Substitutional Li on the Al site neighboring substitutional B on the Al site in aluminum nitride (AlN) (charge -1, spin 1/2, about C1 symmetry, nucleus: N with 1 B at 1.60 Å and 2 Al at 1.95 to 1.96 Å, with the most spin) was studied in r2SCAN on HSE06 geometries, where its ¹⁴N quadrupole coupling constant e²qQ/h equals 4.55 MHz and its net spin within the atom's Voronoi cell equals 0.747 electrons.